orthorhombic Ag$_3$PS$_4$ (silver orthothiophosphate) (Pmn2$_1$, No. 31), $\mathrm{I_{S}}$ defect (site 2 of 3), site fraction 1/16 / r2SCAN+rVV10 / total spin moment per cell: 1 μB / maximum spin magnetic moment on a single atom: 0.212 μB
hexagonal Bi$_2$Si$_3$O$_9$ (P6$_3$/m, No. 176), $\mathrm{Co_{Bi}}$ defect, site fraction 1/4 / r2SCAN meta-GGA / total spin moment per cell: 4.001 μB / maximum spin magnetic moment on a single atom: 2.999 μB
RhPCl$_2$, $\mathrm{Si_{P}}$ defect in a sheet, site fraction 1/9 / MS1 / total spin moment per cell: 1 μB / maximum spin magnetic moment on a single atom: 0.201 μB
monoclinic TaOCl$_2$Br (C2/m, No. 12), neutral $\mathrm{V_{Ta}}$ defect, calculated in a cell of 30 atoms / DFT-LDA (remark: doubtful: the moment doesn't fit the electron count, so bands are partly filled on this k-mesh) / total spin moment per cell: 0.840 μB / maximum spin magnetic moment on a single atom: 0.139 μB
Lu2V2SeO7 (P1), close pair / r2SCAN meta-GGA / total spin moment per cell: 2 μB / maximum spin magnetic moment on a single atom: 0.766 μB
stannite Ag$_2$CdSnS$_4$, $\mathrm{Bi_{S}}$ defect, site fraction 1/16 / r2SCAN+D3(BJ) (remark: doubtful) / total spin moment per cell: 0.333 μB / maximum spin magnetic moment on a single atom: 0.100 μB
α-quartz germanium(IV) oxide, $\mathrm{Pt_{Ge}}$ defect, site fraction 1/9 / WC / total spin moment per cell: 2 μB / maximum spin magnetic moment on a single atom: 0.896 μB
cassiterite (tin(IV) oxide), $\mathrm{As_{O}}$ defect, x_As = 6.25% / AM05 / total spin moment per cell: 0.926 μB / maximum spin magnetic moment on a single atom: 0.346 μB
LiSnBr3, neutral Li vacancy in a sheet, 20-atom cell / DFT (PBEsol) (remark: doubtful) / total spin moment per cell: 0.320 μB / maximum spin magnetic moment on a single atom: 0.040 μB
monoclinic copper titanium oxide (Cu$_2$Ti$_3$O$_8$) (C2/m, No. 12), $\mathrm{Zr_{Ti}}$ defect (site 1 of 2), site fraction 1/6 / r2SCAN meta-GGA (remark: not the ground state) / total spin moment per cell: 4 μB / maximum spin magnetic moment on a single atom: 0.679 μB
orthorhombic cesium manganese telluride (Cs$_2$Mn$_3$Te$_4$) (Ibam, No. 72), $\mathrm{As_{Te}}$ defect, site fraction 1/16 / PBE0 (remark: not the ground state) / total spin moment per cell: 59 μB / maximum spin magnetic moment on a single atom: 4.517 μB
rhombohedral calcium lanthanum tantalum oxide (Ca$_2$LaTaO$_6$) (R$\bar{3}$, No. 148), $\mathrm{Mo_{Ta}}$ defect, site fraction 1/7 / r2SCAN meta-GGA / total spin moment per cell: 1 μB / maximum spin magnetic moment on a single atom: 0.578 μB
orthorhombic La$_2$Te$_3$MoO$_{12}$ (Pnma, No. 62), $\mathrm{Sb_{Te}}$ defect (6-fold site), site fraction 1/12 / AM05 / total spin moment per cell: 1.001 μB
Cd8S4SeTe3 (P1), neutral Cd vacancy (site 3 of 8), 32-atom cell / mBEEF (remark: doubtful: the moment doesn't fit the electron count, so bands are partly filled on this k-mesh) / total spin moment per cell: 0.667 μB / maximum spin magnetic moment on a single atom: 0.187 μB
trigonal lithium barium aluminum fluoride (LiBaAlF$_6$) (P312, No. 149), neutral $\mathrm{V_{F}}$ defect, calculated in a cell of 27 atoms / DFT (PBEsol) / total spin moment per cell: 1 μB / maximum spin magnetic moment on a single atom: 0.085 μB
double perovskite Sr$_2$CaMoO$_6$, $\mathrm{Ag_{Ca}}$ defect, site fraction 1/4 / r2SCAN+rVV10 / total spin moment per cell: 1 μB / maximum spin magnetic moment on a single atom: 0.448 μB